compound & symmetry & case & functional & atomic volume [Å³ per atom] \\
\hline
W$_{4}$Nb$_{3}$Mo & Cm, monoclinic & (001) plane strained biaxially by -0.75% & HSE06 hybrid DFT & 16.3 \\
Hf$_{2}$AlN MAX phase & - & - & r2SCAN meta-GGA & 15.6 \\
AgHfPd2 & P4/mmm & - & GGA-PBEsol & 16.5 \\
InGaAl₂P₄ & P-42m, no. 111 & +1.6% uniaxial strain along [001] & HSE06 hybrid DFT & 21.7 \\
BaRh$_{2}$GeP & I4mm, tetragonal & - & optB88-vdW & 20.9 \\
NaZnAs & P4/nmm, tetragonal & - & GGA-PBEsol & 19.9 \\
TaMo$_{2}$S$_{5}$Se & P3m1, trigonal & - & vdW-DF2 & 21.0 \\
CaMgIn & P4/nmm, tetragonal & at a pressure of 3 GPa & DFT-LDA & 24.6 \\
Ti$_{3}$AuAl$_{2}$ & P4/mmm, tetragonal & - & optPBE-vdW & 16.5 \\
BaSrSn2N4 & I-4 & -1% uniaxial strain along [110] & r²SCAN+rVV10 & 17.5 \\
Cu$_{2}$CdSnS$_{2}$Te$_{2}$ & Fmm2, orthorhombic & - & r2SCAN meta-GGA & 25.5 \\
BiSeBr & P6$_{3}$mc, hexagonal & (0001) plane strained biaxially by +2.25% & rVV10 & 32.9 \\